DFT results

CaAgSn₂Se₄ (P2/m) / r2SCAN+rVV10 / total DOS at the Fermi energy calculated with SOC: 0.22 per eV per atom
ScHf3Rh4 (Pmmm) / r2SCAN / total DOS at the Fermi energy calculated with SOC: 0.71 per eV per atom / E_coh with spin-orbit coupling: 6.33 eV/atom